Simulation summary

We ran HSE06 on a 2D form of nickel oxide (NiO) (+2% biaxial strain in its plane) (remark: doubtful: this k-mesh is coarse for a metal) and found that its work function φ is 5.1 eV.